Simulation summary

When ScZrF6 in No. 225 is calculated with HSE06, the Poisson's ratio (Hill average) is 0.364.
When Mg2FeH6 in No. 225 is calculated with PBEsol, the Poisson's ratio (Hill average) is 0.194, the longitudinal speed of sound in a polycrystal is 7.709 km/s, the transverse speed of sound in a polycrystal is 4.752 km/s and the elastic Debye temperature is 813.4 K.
When PtPdCo3Ni in No. 160 is calculated with PBEsol, the Poisson's ratio (Hill average) is 0.333, the longitudinal speed of sound in a polycrystal is 5.277 km/s, the transverse speed of sound in a polycrystal is 2.639 km/s and the elastic Debye temperature is 384.8 K.
We ran LDA on antifluorite Li2S in Fm-3m and found that its Poisson's ratio (Hill average) is 0.189, its longitudinal speed of sound in a polycrystal is 7.327 km/s, its transverse speed of sound in a polycrystal is 4.536 km/s and its elastic Debye temperature is 611.7 K.
We ran PBEsol on TaPt2 in Immm and found that its Poisson's ratio (Hill average) is 0.312, its longitudinal speed of sound in a polycrystal is 4.686 km/s, its transverse speed of sound in a polycrystal is 2.448 km/s and its elastic Debye temperature is 326.6 K.
In the lab, Ta (Im-3m) shows a Poisson's ratio of 0.337, a longitudinal speed of sound of 4.14 km/s and a transverse speed of sound of 2.03 km/s. In the lab, Ta (bcc, Im-3m) shows a Debye temperature of 245 K (calorimetric, approximate). When Ta in Pm-3n is calculated with PBEsol, the Poisson's ratio (Hill average) is 0.370, the longitudinal speed of sound in a polycrystal is 4.149 km/s, the transverse speed of sound in a polycrystal is 1.887 km/s and the elastic Debye temperature is 241.0 K.
When Ba2Au in No. 38 is calculated with PBEsol, the Poisson's ratio (Hill average) is 0.303, the longitudinal speed of sound in a polycrystal is 2.418 km/s, the transverse speed of sound in a polycrystal is 1.285 km/s and the elastic Debye temperature is 123.1 K.
When Ba2HfPdO6 in No. 225 is calculated with PBEsol, the Poisson's ratio (Hill average) is 0.252, the longitudinal speed of sound in a polycrystal is 6.128 km/s, the transverse speed of sound in a polycrystal is 3.529 km/s and the elastic Debye temperature is 492.4 K.
We ran PBEsol on Cs2PdCl6 in No. 225 and found that its Poisson's ratio (Hill average) is 0.262, its longitudinal speed of sound in a polycrystal is 2.366 km/s, its transverse speed of sound in a polycrystal is 1.345 km/s and its elastic Debye temperature is 144.5 K.
When HfNi3 in No. 221 is calculated with SOGGA, the Poisson's ratio (Hill average) is 0.307, the longitudinal speed of sound in a polycrystal is 5.222 km/s, the transverse speed of sound in a polycrystal is 2.757 km/s and the elastic Debye temperature is 397.4 K.
We ran PBEsol on Mg6ZrO8 in No. 225 and found that its Poisson's ratio (Hill average) is 0.215, its longitudinal speed of sound in a polycrystal is 8.163 km/s, its transverse speed of sound in a polycrystal is 4.917 km/s and its elastic Debye temperature is 739.2 K.
We ran HISS+SOC on MgPd2Cu in No. 225 and found that its Poisson's ratio (Hill average) is 0.290, its longitudinal speed of sound in a polycrystal is 4.840 km/s, its transverse speed of sound in a polycrystal is 2.631 km/s and its elastic Debye temperature is 358.9 K.